formula & space group & theory & remark & alloy formation enthalpy from the P63/mmc parent compounds WS$_{2}$ and WTe$_{2}$ [meV atom⁻¹] \\
\hline
ordered WTe$_{1.25}$S$_{0.75}$ & #8 & DFT-LDA & doubtful: it includes the strain energy of another functional's geometry & 27.48 \\